Computed values

V-Mn-Fe compound V2MnFe (P4/mmm, tetragonal) / LDA / net spin moment 0.1 Bohr magnetons per atom
CoNiO4 (cobalt nickel oxide) (P2/m, monoclinic) / HSE06 / net spin moment 0.2 Bohr magnetons per atom